DFT results

Compound	Space group	System	Method	Computed band gap E_g [eV]	measured
V8W	I4/mmm	(101)-oriented surface, 5.7 Å film	r2SCAN+D3(BJ)	0.00	-
dicalcium plumbide (Ca2Pb)	Pnma	(100)-oriented surface, 7.4 Å film	HSE06	0.47	bulk Ca2Pb (PbCl2 type, Pnma): band gap 0.46 eV